Simulation summary

formula & space group & system & method & theoretical VBM–CBM gap [eV] \\
\hline
XeF$_{4}$ & I4/m & shear strain of +1.5% between the [001] and [110] directions & HSE06+D3 & 5.31 \\
ordered Ba$_{0.5}$Sr$_{0.25}$Ca$_{0.25}$Se$_{0.75}$S$_{0.25}$ & C2/m & C2/m atomic arrangement with 42% mixed pairs & TPSSh & 2.66 \\
Co2Pd7 & P-31m & - & GGA-PBEsol & 0.00 \\
CaTl$_{2}$Bi$_{2}$ & P6$_{3}$/mmc & - & HISS & 0.00 \\